Crystal	Symmetry	System	Functional	Remark	Magnetic moment [μ_B/atom]	experimental value
NbNi₇	Fm3̄m	-	TM	-	0.25	-
Fe₉Co₂Pt	P4/mmm	-	r2SCAN	-	2.43	-
NbCo₃	I4/mmm	-	PBEsol+SOC	-	0.47	NbCo3 (C15, Fd-3m): saturation moment per atom = 0.128 μB
BaCr₃O₄	Cmmm	-	r2SCAN	not the ground state	1.49	-
CoPt₂Cu₂Al	Fmm2	-	EV93	-	0.25	-
V2CrTe6	C2/m	-	r2SCAN+rVV10	-	0.57	-
Zr₂VS₄Te₂	Cm	+3% shear, axes [010] and [001]	rev-vdW-DF2	-	0.14	-
Sr2ZrRuO6	Fm-3m	-	r2SCAN	-	0.20	-